{"formula": "a-InZnO (In:Zn = 5:1)", "case": "O atom (neighbours In at 2.03 Å (which has 6 O), In at 2.03 Å (6 O), In at 2.10 Å (6 O); 3.63 Å from the defect) at an O vacancy holding one H (charge -1; as H on metal; the missing O was bonded to 3 In; nearest metals In at 1.8 Å, In at 2.1 Å, In at 2.4 Å, In at 3.4 Å and In at 3.6 Å)", "xc": "r²SCAN", "remark": "not checked against measurements; a learned potential made the glass; it may ionize in a larger cell; metals trap two of the electrons, and in HSE06 such forms are almost never as stable as charge +1; without the cell's charged background, about 0.2 eV higher per unit of positive charge; with the core hole its sign may differ", "initial-state O 1s core-level binding energy shift relative to the O average in the defect-free film [eV]": -0.58, "defect-induced initial-state shift in the O 1s binding energy of the same atom [eV]": -0.54}
{"formula": "amorphous In₂O₃", "case": "O atom (bonded to 4 In; 2.69 Å from the defect) at an O vacancy holding one H (charge +1; as H on metal; the missing O was bonded to 4 In; nearest metals In at 2.0 Å, In at 2.1 Å, In at 2.2 Å, In at 2.9 Å and In at 3.5 Å)", "xc": "r²SCAN", "remark": "not checked against measurements; a learned potential made the glass; without the cell's charged background, about 0.2 eV higher per unit of positive charge; with the core hole its sign may differ", "initial-state O 1s core-level binding energy shift relative to the O average in the defect-free film [eV]": 0.39, "defect-induced initial-state shift in the O 1s binding energy of the same atom [eV]": 0.24}